{"compound": "Cd5MgSSe5", "space_group": "P3m1", "method": "DFT-PBEsol", "harmonic mean of the directional hole effective masses [m_e]": 0.249, "GH [GPa]": 15.03, "modulus of elasticity (Hill average) [GPa]": 41.17, "stiffness matrix element C11 [GPa]": 73.56, "stiffness matrix element C12 [GPa]": 44.71}
{"compound": "C10F4N4S4", "space_group": "P21/c", "method": "HSE06+D3(BJ)", "remark": "doubtful", "harmonic mean of the directional hole effective masses [m_e]": 1.786}
{"compound": "C6H14N8NiO2", "space_group": "P2_1/c", "system": "at 4 GPa", "method": "SCAN", "remark": "doubtful", "harmonic mean of the directional hole effective masses [m_e]": 3.529}
{"compound": "C5H5FIN", "space_group": "P2_1/m", "system": "at 3 GPa", "method": "rVV10", "remark": "doubtful", "harmonic mean of the directional hole effective masses [m_e]": 1.446}